We ran GGA-PBEsol on EuAu2Sn in Fm-3m (+1.2% biaxial strain in the (110) plane) and found that its mean magnitude of the group velocity on the Fermi surface is 3.191 10⁵ m/s, its largest atomic spin magnetic moment is 6.607 μ_B, its total energy per atom referenced to zero strain is 1.801 meV/atom and its mean in-plane stress σ∥ (positive = tensile) is 1.049 GPa.

When trigonal PdPtPI in P3m1 is calculated with LAK (remark: doubtful), the mean magnitude of the group velocity on the Fermi surface is 3.045 10⁵ m/s.

We ran optB88-vdW on TaTiCN in P3m1 (on the lattice of TaMoCN) (remark: doubtful) and found that its mean magnitude of the group velocity on the Fermi surface is 3.223 10⁵ m/s.

When cubic Mg3Sb (magnesium antimonide) in Pm-3m is calculated with DFT-LDA (remark: doubtful), the mean magnitude of the group velocity on the Fermi surface is 8.664 10⁵ m/s.

We ran GGA-PBE on tetragonal ZnZr2 intermetallic in I4/mmm (remark: doubtful) and found that its mean magnitude of the group velocity on the Fermi surface is 3.185 10⁵ m/s.

When orthorhombic AgAu2 intermetallic in Immm (-4.5% biaxial strain in the (001) plane) is calculated with GGA-PBEsol (remark: doubtful), the mean magnitude of the group velocity on the Fermi surface is 11.70 10⁵ m/s.

When Ag2CdMg in P4/mmm is calculated with GGA-PBE (remark: doubtful), the mean magnitude of the group velocity on the Fermi surface is 13.26 10⁵ m/s.

We ran PBE+SOC on cubic nickel arsenide (NiAs) in F-43m (remark: doubtful) and found that its mean magnitude of the group velocity on the Fermi surface is 6.269 10⁵ m/s.

We ran GGA-PBEsol on hexagonal NiMo intermetallic in P-6m2 (on the lattice of NiFe) and found that its mean magnitude of the group velocity on the Fermi surface is 6.048 10⁵ m/s and its largest atomic spin magnetic moment is 0.000 μ_B.

We ran DFT-LDA on PtTe2 in P-3m1 (remark: doubtful) and found that its mean magnitude of the group velocity on the Fermi surface is 5.565 10⁵ m/s.

We ran WC on orthorhombic ZrTiSi2 (zirconium titanium silicide) in Cmmm (remark: doubtful) and found that its mean magnitude of the group velocity on the Fermi surface is 3.600 10⁵ m/s.

We ran vdW-DF-C09 on cubic MnCoAlSi (manganese cobalt aluminum silicide) in F-43m (+1.5% uniaxial strain along [111]) and found that its mean magnitude of the group velocity on the Fermi surface is 3.039 10⁵ m/s, its total energy per atom referenced to zero strain is 2.556 meV/atom and its longitudinal stress in uniaxial tension (+) or compression (−) is 4.504 GPa.